Calculated properties

SnS2 on MoTe2 was studied in r2SCAN+rVV10 with HSE06 band edges (remark: unreliable, as it has next to no gap), where its electron barrier from the bottom layer into the top layer equals -1.16 eV.
Within r2SCAN+rVV10 with HSE06 band edges, a WTeS/MoSeS heterobilayer is found to have an electron barrier from the bottom layer into the top layer of -0.0337 eV.